r2SCAN meta-GGA gives an In atom (with a share of the trapped electrons; neighbours O at 2.06, 2.33, 2.33 and 2.45 Å; nearest metal Zn at 2.68 Å; 4.58 Å from the defect) at interstitial H (charge -1; as a hydroxyl; nearest metals Zn at 2.1 Å, Ga at 2.4 Å, In at 2.5 Å, Zn at 2.6 Å and Zn at 2.7 Å) in amorphous InGaZnO4 (remark: a learned potential made the glass; metals trap two of the electrons, and in HSE06 such forms are almost never as stable as charge +1; includes a lasting rearrangement of the glass) a gain of s electrons in the atom's sphere (relative to the same atom without the defect) of 0.16.